Computed values

[r²SCAN] CsBiO2 (No. 164): magnetic moment = 0.0 μ_B/atom
[optB86b-vdW] Zr2HIBr5 (No. 6): magnetic moment = 0.0 μ_B/atom
[r²SCAN+rVV10] NaScSe2 (No. 156): magnetic moment = 0.0 μ_B/atom
[HSE06] LiSr2NiN2 (No. 47): magnetic moment = 0.0 μ_B/atom
[r²SCAN] Rb2AgBi (No. 63): magnetic moment = 0.0 μ_B/atom
[PBEsol] ZrSnS2 (No. 194): magnetic moment = 0.0 μ_B/atom
[PBE0] α-NaOH (Cmcm): magnetic moment = 0.0 μ_B/atom
[r²SCAN] LuPd2Zn (No. 225): magnetic moment = 0.0 μ_B/atom
[r²SCAN] NaAs3F10 (P63): magnetic moment = 0.0 μ_B/atom
[r²SCAN] KAl(CN2)2 (I41/acd): magnetic moment = 0.0 μ_B/atom
[r²SCAN+rVV10] InBN (No. 29): magnetic moment = 0.0 μ_B/atom
[r²SCAN+rVV10] Pt3ZnAl5 (No. 119): magnetic moment = 0.0 μ_B/atom